| formula | space group | system | functional | remark | result |
|---|---|---|---|---|---|
| Zr2Mo2C3Si | Imm2, no. 44 | - | BEEF-vdW | - | density of states within about 0.2 eV of the Fermi energy 0.551 states/eV per atom |
| K4SeSO6 | P3m1, no. 156 | -1% (0001) biaxial strain | HISS | - | theoretical Eg 6.44 eV |
| Sn2TiSe6 | C2/m, no. 12 | - | rev-vdW-DF2 | - | formation energy from the elements -0.54 eV atom⁻¹ |
| defect chalcopyrite CdAl2Te4 | I-4 | - | r²SCAN | - | formation energy from the elements -0.59 eV atom⁻¹ |
| Ta7NbMo4 | I4/mmm, no. 139 | - | PBEsol | - | density of states within about 0.4 eV of the Fermi energy 0.923 states/eV per atom; G_Hill 69.82 GPa; VRH Young's modulus 190.0 GPa; highest Γ-point phonon frequency of the simulation cell 230.7 cm-1; mixing enthalpy with respect to P4/mmm Ta2Mo and P4/mmm Nb2Mo 5.409 meV atom⁻¹; VRH Poisson's ratio 0.361 |
| CdCu6In | P-6m2, no. 187 | - | PBEsol | doubtful | density of states within about 0.2 eV of the Fermi energy 0.314 states/eV per atom |
| Ni5Ag | Cmmm | - | PBEsol | - | formation energy from the elements 0.16 eV atom⁻¹ |
| RbScTe2 | P63/mmc, no. 194 | -0.8% (0001) biaxial strain | PBEsol | doubtful | εs 16.0 |